DFT results

Task: estimate the r2SCAN result for delafossite CuRhO2 (R-3m).
Answer: mass density 7.04 g cm⁻³, energy relative to the most stable decomposition products -39 meV/atom and crystal binding energy relative to isolated atoms 4.56 eV atom⁻¹